Formula, Method, Interface energy [J/m²]
VCoSi contact on GaAs(001), r²SCAN, 1.92